Crystal; Space group; Case; Functional; Remark; Calculated band-gap energy [eV]
orthorhombic W2SeTe3; Pmc21; 2D slab, 3 layers; HSE06; -; 1.05
trigonal Hf2TeS3; P-3m1; -; r2SCAN+D3(BJ); -; 0.36
orthorhombic YbNi; Pnma; -; HSE06; -; 0.00
trigonal MoW2Ta3(11-20) slab; P3m1; 9.1 Å film; PBEsol; -; 0.00
orthorhombic AlLuSi; Cmcm; -; HISS+SOC; -; 0.00
rhombohedral ZnPt4Hf2Mg(10-10) slab; R-3m; 6.5 Å film; HISS; -; 0.00
orthorhombic InTi4N2Se; Amm2; -; BEEF-vdW; -; 0.00
tetragonal Pt2YCa(110) slab; P4/mmm; 12.2 Å film; HISS+SOC; -; 0.00
tetragonal MoSnO4; I41md; -; HSE06; "not the ground state; doubtful"; 0.43
RbIO2F2; Pca21; (100) surface, 4.2 Å film; r2SCAN+rVV10; -; 4.74
BaMg2As2; I4/mmm; (100) surface, 12.9 Å film; HISS+SOC; -; 1.05
tetragonal ZnPd2Mg(110) slab; P4/mmm; 4.2 Å film; vdW-DF3-opt1; -; 0.00